First-principles data

Calculations on SiSSe (I-4m2) with rev-vdW-DF2 yield a relative energy vs. Pmm2 ordering of 1.330 meV atom⁻¹.
Calculations on InGaPAs (Ima2) with HSE06 yield a relative energy vs. Pmm2 ordering of 6.265 meV atom⁻¹.
Calculations on Ga2Al2AsSb3 (Fmm2) (Aem2 order) with r²SCAN yield a relative energy vs. Pmm2 ordering of -3.075 meV atom⁻¹.
Calculations on Ni4Sn3Sb (Cm) with optPBE-vdW (remark: doubtful: it includes the strain energy of another functional's geometry) yield a relative energy vs. Pmm2 ordering of -0.800 meV atom⁻¹.
Calculations on GaAlS2Te (Cc) with WC (remark: doubtful: it includes the strain energy of another functional's geometry) yield a relative energy vs. Pmm2 ordering of 0.019 meV atom⁻¹.